Computed values

amorphous SiO2 with 4.1 OH per nm², reaction O-H* + Ru(EtCp)2 → O-Ru(EtCp)* + EtCpH (Ru(EtCp)2 = bis(ethylcyclopentadienyl)ruthenium) at a full inhibitor layer of butylphosphonic acid (bound by BuPO3H2 + OH* → PC4H10O3* + H2O; 3.4 per nm²), 1.45 nm² cell by rev-vdW-DF2//r2SCAN+rVV10 (remark: not checked against measurements; from a constrained structure, not a true saddle; one patch of a glass that a learned potential made; the slab has a lower form) -> transition-state energy (relative to the separated reactants) 7.07 eV, activation barrier (from the adsorbed state) 7.89 eV
adsorbed Mo monomer on clean θ-TaN(0001) (Ta-terminated), no chemical reaction with the support by RPBE (remark: the same calculation in r2SCAN+rVV10 missed its lab check) -> binding energy against the free atom (positive if bound) 4.76 eV
the gas-phase abstraction In(CH3)3 + CH3 → In(CH2)(CH3)2 + CH4 by transition-state theory with Eckart tunneling on PBE0-D3(BJ)//ωB97X-D3(BJ) -> log10 of the rate constant in cm³ molecule⁻¹ s⁻¹ (100 °C, high-pressure limit) -17.2, log10 of the rate constant in cm³ molecule⁻¹ s⁻¹ (200 °C, high-pressure limit) -16.5, log10 of the rate constant in cm³ molecule⁻¹ s⁻¹ (300 °C, high-pressure limit) -15.9, log10 of the rate constant in cm³ molecule⁻¹ s⁻¹ (400 °C, high-pressure limit) -15.4
Al(CH3)2Cl* fragmentation step giving Al(CH3)Cl* + CH3* on an Rh(111) slab by optB88-vdW//rev-vdW-DF2 (remark: this method puts whole depositions too far uphill) -> reaction energy (each species adsorbed separately) -0.26 eV